GGA-PBEsol run on D019 Ir3Mo, ε_biax = +2.4% in the (11-20) plane finished: near-Fermi-level density of states (DOS, window half-width ≈ 0.2 eV) = 0.627 states/eV per atom, strain energy Es = 37.28 meV/atom, ⟨σ∥⟩ (tension positive) = 16.90 GPa
rev-vdW-DF2 run on NbTi in Fd-3m finished: near-Fermi-level density of states (DOS, window half-width ≈ 0.2 eV) = 1.988 states/eV per atom, average Fermi velocity = 3.293 10⁵ m/s
GGA-PBEsol run on LiAu5 in P4/mmm (remark: doubtful) finished: near-Fermi-level density of states (DOS, window half-width ≈ 0.2 eV) = 0.243 states/eV per atom
r2SCAN+rVV10 run on YB in R-3m finished: near-Fermi-level density of states (DOS, window half-width ≈ 0.2 eV) = 0.777 states/eV per atom, average Fermi velocity = 3.344 10⁵ m/s
HSE run on Y4SbS3 in I4/mmm (remark: doubtful: the average over energy may be far from the value at the Fermi level itself, and can even change the other way) finished: near-Fermi-level density of states (DOS, window half-width ≈ 0.2 eV) = 0.364 states/eV per atom
MS2 run on BaLuTe2 in R-3m finished: near-Fermi-level density of states (DOS, window half-width ≈ 0.2 eV) = 0.440 states/eV per atom, average Fermi velocity = 5.927 10⁵ m/s
HSE run on Ag2ZnPbS2Te2 in Fmm2 finished: near-Fermi-level density of states (DOS, window half-width ≈ 0.2 eV) = 0.138 states/eV per atom
r2SCAN+rVV10 run on Ni2Cu2Al in I4/mmm finished: near-Fermi-level density of states (DOS, window half-width ≈ 0.2 eV) = 0.410 states/eV per atom
HSE run on AlMgBa in I4/mmm, -1% [110] uniaxial strain finished: near-Fermi-level density of states (DOS, window half-width ≈ 0.2 eV) = 0.552 states/eV per atom, strain energy Es = 0.373 meV/atom, uniaxial stress (tension positive) = -0.455 GPa
TM run on rock-salt TiC in Fm-3m finished: near-Fermi-level density of states (DOS, window half-width ≈ 0.2 eV) = 0.143 states/eV per atom, direction-averaged Drude plasma frequency = 3.720 eV, directionally averaged resistivity–mean free path product = 22.84 10⁻¹⁶ Ω m²
optB86b-vdW run on Cu2GeTe3 in Imm2, -0.75% [001] uniaxial strain finished: near-Fermi-level density of states (DOS, window half-width ≈ 0.2 eV) = 0.182 states/eV per atom
rVV10 run on CdNb2Cl6 in C2/m finished: near-Fermi-level density of states (DOS, window half-width ≈ 0.2 eV) = 0.337 states/eV per atom